formula & case & method & remark & XPS chemical shift of Ni 2p3/2 from the substrate component [eV] & initial-state Ni 2p3/2 chemical shift referenced to the substrate signal [eV] & relaxation contribution to the Ni 2p3/2 chemical shift with respect to the substrate peak [eV] \\
\hline
bare NiSi(010), in the setting Pnma, whose b is the shortest axis & surface Ni atom (bonded to 6 Si, and to Ti of the adsorbate; 1.2 Å below the adsorbate-free surface's top heavy atom; one of 2 alike) beside reacted TiCl4 (split into Cl3Ti (on Ni and Si) and Cl (on Si)), coverage 0.89 per nm² & r2SCAN ΔSCF on r2SCAN+rVV10 geometries & its lab check passed, but had no case like this; the thin slab distorts; the surface is metastable, as it has a lower form; other products may be lower & -0.50 & -0.37 & -0.13 \\